r²SCAN predicts that BiMnS2Cl (space group Pnma) (at 300 K) has a 50% thermal conductivity accumulation frequency at 100 nm grain size of 42 cm-1 and a 90% thermal conductivity accumulation frequency at 100 nm grain size of 139 cm-1.